Computed values

r²SCAN predicts that TiC6 (R-3m) has a D_calc of 3.30 g/cm^3, an energy relative to the most stable decomposition products of 406 meV per atom, an energy of cohesion of 7.07 eV atom⁻¹ and a DOS(E_F) of 0.15 per eV per atom. r²SCAN+rVV10 predicts that AuP (Imma, orthorhombic) (spin polarization neglected) has a calculated smallest valence-to-conduction band separation at the same k-point of 0.59 eV. r²SCAN gives CoPd5ZnS2 (I-4m2) a formation enthalpy of -0.32 eV atom⁻¹. r²SCAN+U+rVV10 predicts that CrSn2O6 (Pmn21) (remark: the magnetic order is undecided) has a maximum atomic magnetic moment μ_max of 1.90 μ_B, a net magnetization of 0.23 T, a magnitude of the spin polarization at the Fermi level of 100 % and a FM stabilisation energy against the most favourable competing order of 0.0 meV per magnetic atom.